Ag₃CuIn₈ (space group C222, orthorhombic) (ε_biax = -1.5% in the (001) plane) was studied in DFT-PBE (remark: doubtful), where its density of states within about 0.4 eV of the Fermi level equals 0.335 states/eV per atom and its energy relative to the unstrained cell equals 4.520 meV/atom.
orthorhombic ZrRuP (-0.5% [001] uniaxial strain) was studied in DFT-PBE, where its density of states within about 0.4 eV of the Fermi level equals 0.546 states/eV per atom.